Calculated properties

According to rev-vdW-DF2, MoSeTe (Pm) (+1.5% uniaxial strain along [001]) has a calculated band gap of 0.79 eV. At the GW (G0W0 from LDA) level, Ag1 Cu3 O2 (#166) shows a calculated smallest direct gap of 1.465 eV. At the PBEsol level, Co1 Mn1 Pd3 Pt3 (#115) (-2.4% uniaxial strain along [001]) shows a density of states within about 0.2 eV of the Fermi level of 1.338 states/eV per atom, a spin polarisation near the Fermi level of -35.68 % and a largest spin moment on one atom of 3.954 μB. According to BLYP, an atomically thin sheet of Cl1 P1 Pb1 Sb1 (remark: doubtful) has a work function of 3.36 eV.